When interstitial Be at the Lomer edge dislocation in Si (Fd-3m) (Burgers vector 1/2⟨110⟩, line along ⟨110⟩, glide plane (001), core structure: 5/7 ring, one defect per 15.4 Å of line) is calculated with r²SCAN (remark: the crystal between the cell's cores is strongly sheared), the distance from Be to its nearest atom (at the core, charge 0) is 2.06 Å, the Löwdin charge of Be (at the core, charge 0) is 1.22 e, the distance of its best site from the core's centre (charge 0) is 2.4 Å and the excess Voronoi volume of its best site in the clean core (charge 0) is 9.9 %. We ran r²SCAN on an interstitial Be atom in porous organosilicate glass (SiCOH) with two methyls per three Si atoms (charge +2, mean over cells' lowest sites) (remark: this method missed its lab check; the glass is a bond-switching model) and found that its distance from Be to its nearest atom is 1.63 Å.